Simulation summary

r²SCAN shifted to the HSE06 gap gives BrCuLaO7Ta2 in P4/mmm, no. 123 a refractive index at long wavelengths of 2.20, an electronic permittivity of 4.85, a refractive index at 589 nm of 2.47, a birefringence at long wavelengths of 0.127, a birefringence at 589 nm of 0.430 and an onset of direct absorption at 1 per μm of 2.19 eV.